Simulation summary

Calculations on a substitutional Sc impurity at the Zn site (Sc_Zn) in zinc-blende ZnS (substituted fraction x = 1/27) with DFT (r2SCAN) (remark: doubtful) yield a substitution energy E_sub of -0.51 eV.
Calculations on a substitutional Se impurity at the O site (Se_O) (2-fold site) in CuSiO3 in Pmma (substituted fraction x = 1/18) with MACE-MPA-0+D3(BJ) (machine-learned potential) (remark: not the ground state) yield a substitution energy E_sub of 4.20 eV.
With GAM, we obtain for a substitutional W impurity at the Mo site (W_Mo) (site 1 of 4) in NbMo7 in P4/mmm (substituted fraction x = 1/28) (remark: doubtful: it includes the strain energy of another functional's geometry) a substitution energy E_sub of -0.01 eV.
Calculations on a substitutional P impurity at the Se site (P_Se) in a sheet of PtTa2S4Se2 (substituted fraction x = 1/10) with GAM (remark: doubtful: it includes the strain energy of another functional's geometry) yield a substitution energy E_sub of 0.92 eV.